First-principles data

compound & case & functional & remark & result \\
\hline
amorphous SiO$_{2}$ surface carrying 4.1 × 10¹⁴ OH/cm² & band of the Si-O stretch of O bonded to Hf and Si (one mode per cell) at the reacting site before the step O-H* + O-Hf(OH)3* → (O)2Hf(OH)2* + H2O (earlier: HfCl4 binds at O-H and loses Cl as HCl, then H2O replaces the grafted group's Cl with OH, releasing HCl (three times)), 1.5 nm² cell & r2SCAN+rVV10 & one small patch, and a learned potential made the glass & mean length of the stretching bonds 1.579 Å; Cartesian force constant between the bond's two atoms (along the bond) 32.2 eV/Å²; share of the named motion in the band 65 % \\
pristine m-HfO$_{2}$($\bar{1}$11) surface & band of the antisymmetric C-H stretch of CH3 bonded to N (the highest in wavenumber of 3 such; 2 modes per cell) at the reacting site after the step SiMe2(NMe2)2 → SiMe2(NMe2)* + NMe2*, 1.3 nm² cell & r2SCAN+rVV10 & the product may have lower forms & mean length of the stretching bonds 1.089 Å; Cartesian force constant between the bond's two atoms (along the bond) 30.6 eV/Å² \\
hydroxylated α-Al$_{2}$O$_{3}$(0001) (15.3 bridging OH/nm²) & band of the O-H stretch of hydrogen-bonded OH bonded to two Al (the higher in wavenumber of 2 such; one mode per cell) at the reacting site before the step O-SiMe3* + TiCl4 → O-TiCl3* + SiMe3Cl (earlier: SiMe3(NMe2) binds at O-H and loses NMe2 as HNMe2), 1.4 nm² cell & GGA-PBEsol & - & mean length of the stretching bonds 0.971 Å \\
β-Si$_{3}$N$_{4}$(0001) covered with NH$_{2}$ (6.0 nm⁻²) and NH (6.0 nm⁻²) & band of the N-H stretch of hydrogen-bonded NH2 bonded to Hf and Si (the lower in wavenumber of 2 such; one mode per cell) at the reacting site before the step N-HfCl2(NH2)* + NH3 → N-HfCl(NH2)2* + HCl (earlier: HfCl4 binds at N-H and loses Cl as HCl, then NH3 replaces the grafted group's Cl with NH2, releasing HCl), 1.5 nm² cell & rev-vdW-DF2 & - & mean length of the stretching bonds 1.045 Å \\